When the Pd interstitial in zircon-type ZrSiO4 is calculated with hybrid DFT (HSE06), the distance from the Pd atom to its nearest neighbour, O (charge +4) is 1.96 Å, the distance from the Pd atom to its nearest neighbour, O (charge +3) is 1.94 Å, the distance from the Pd atom to its nearest neighbour, O (charge +2) is 1.94 Å, the distance from the Pd atom to its nearest neighbour, O (charge +1) is 2.03 Å, the distance from the Pd atom to its nearest neighbour, O (charge 0) is 2.06 Å and the distance from the Pd atom to its nearest neighbour, Si (charge -2) is 2.22 Å.
We ran DD-RSH-CAM on a substitutional Pd impurity at the Al site in YAG (yttrium aluminum garnet) (space group Ia-3d) (at the 16a Wyckoff position with 6 O nearest neighbours, average distance 1.92 Å) (remark: this charge state isn't settled) and found that its distance from the Pd atom to its nearest neighbour, O (charge +3) is 1.96 Å and its displacement of the Pd atom from the lattice site (charge +3) is 0.01 Å.
When Pd on Hf's site in HfZrO4 (space group Cmmm) is calculated with DFT (r2SCAN), the distance from the Pd atom to its nearest neighbour, O (charge -2) is 2.16 Å, the displacement of the Pd atom from the lattice site (charge -2) is 0.00 Å, the distance from the Pd atom to its nearest neighbour, O (charge -3) is 2.17 Å, the displacement of the Pd atom from the lattice site (charge -3) is 0.00 Å, the distance from the Pd atom to its nearest neighbour, O (charge -4) is 2.01 Å and the displacement of the Pd atom from the lattice site (charge -4) is 1.20 Å.